Simulation summary

Q: What does PET-OMAD-S (machine-learned potential) give for VTiGeSi3 in C2?
A: The bulk modulus K is 148 GPa.

Task: estimate the MACE-MPA-0 (machine-learned potential) result for ordered Na3OBr0.25Cl0.25I0.5 in I4/mmm.
Answer: bulk modulus K 31 GPa